Simulation summary

* Lu1 O1 Si1 [#166]: MS1 harmonic mean of the directional hole effective masses 0.655 m0, median optical transition energy 4.476 eV
* Cd2Mg3Se5 [I-4m2]: SG4 calculated smallest valence-to-conduction band gap at the same k-point 1.443 eV